DFT-r2SCAN run on scandium nickel fluoride (ScNiF6) (#148), at a pressure of 3 GPa finished: lowest q = 0 optical phonon frequency ν_opt (minus sign if imaginary) = 149.8 cm^-1
DFT (LDA) run on orthorhombic perovskite YGaO3 finished: direction-averaged hole mass mh (harmonic mean) = 1.142 m0